At the RPA@PBEsol level, WMoTiC3 (P-6) (remark: doubtful: it includes the strain energy of another functional's geometry) shows a formation energy of -0.1 eV per atom.
When PbO2 (P42/mnm) is measured, the formation enthalpy is -274 kJ/mol (298 K). At the r²SCAN level, PbO2 (Pnma) shows a formation energy of -0.9 eV per atom.